[r2SCAN meta-GGA] Zn at the Σ3 (112)[1-10] symmetric tilt grain boundary in fcc Rh, substituting for Rh, 5.65 solute atoms per nm²: shortest Zn-Rh distance = 2.56 Å, shortest Zn-Zn distance = 2.69 Å, Bader charge of the Zn solute = 0.42 e, expansion normal to the boundary, relative to the clean one = -0.06 Å